[r2SCAN with HSE06 band edges] 4H-SiC, Taᵢ (remark: a lower state may be missing): zero-phonon energy for hole capture at a centre of charge +1 = 1.75 eV, structural relaxation energy after a defect of charge +1 captures a hole = 0.33 eV, ⟨ħω⟩ (h⁺ capture, initial q = +1) = 90 meV, Huang–Rhys factor (lower bound) for hole capture in the +1 charge state = 3.6, classical hole capture barrier from the configuration coordinate diagram (initial charge +1) = 1.55 eV, emission linewidth at 300 K for hole capture by the +1 charge state = 0.42 eV